crystal, case, theory, remark, "E_a(vacancy hop) − E_a(Ta self-hop), from barrier difference minus vacancy binding [eV]"
K at an Ta site in a-Ta₃₉Al₁₄N₄₇, averaged over the different sites, PBEsol on r2SCAN geometries, not checked against measurements; a learned potential made the glass; other atoms move most in some hops; some hops don't start from their lowest state; some hops differ from the host atom's; only 2 sites gave a value; sites were chosen for an easy hop of the host's atom, -1.06
Ga on Ta's site in amorphous TaB2, mean over sites, r2SCAN, not checked against measurements; a learned potential made the glass; only 1 site gave a value; sites were chosen for an easy hop of the host's atom, -2.11